DFT results

Mg-for-Hf substitution in amorphous Hf$_{41}$Si$_{11}$N$_{48}$, averaged over sites; PBEsol on r²SCAN geometries (remark: not checked against measurements; a learned potential made the glass; sites were chosen for an easy hop of the host's atom); binding energy to a neighbouring Hf vacancy (positive if they attract) -0.33 eV; barrier to hop into a neighbouring Hf vacancy 0.50 eV; activation energy of the vacancy hop relative to Hf's own (barrier difference less binding) -1.14 eV